Fe2Co2PtNi (Amm2) / PBEsol / unit-cell parameter a 3.517 Å / cell parameter along the b axis 3.646 Å / lattice parameter c 10.84 Å / ρ 11.55 g/cm³ / mean nearest-neighbour (NN) spacing 2.500 Å / shortest interatomic contact 2.480 Å
PdSi (P2_13) / optB88-vdW / density of states within about 0.4 eV of the Fermi energy 0.361 states/eV per atom